First-principles data

As measured, ScSi (Cmcm) has a density of 3.36 g/cm³ (CrB type).
Task: estimate the r2SCAN result for CrB-type scandium monosilicide.
Answer: D$_{calc}$ 3.36 g/cm^3, energy relative to competing phases -79 meV per atom, atomization energy per atom 5.21 eV/atom and DOS(E$_{F}$) 0.49 per eV per atom

Task: estimate the r2SCAN+U result for Sr2NiO4 (space group I4/mmm).
Answer: D$_{calc}$ 5.48 g/cm^3 and DOS(E$_{F}$) 0.655 per eV per atom

Task: estimate the r2SCAN result for BaTa3Zn5 (space group P-6m2).
Answer: D$_{calc}$ 9.19 g/cm^3, energy relative to competing phases 44 meV per atom, atomization energy per atom 3.83 eV/atom and DOS(E$_{F}$) 0.54 per eV per atom

Q: What does r2SCAN give for Sr$_{2}$ON$_{2}$ (space group I4$_{1}$/amd)?
A: The D$_{calc}$ is 4.51 g/cm^3, the energy relative to competing phases is 40 meV per atom and the atomization energy per atom is 4.74 eV/atom.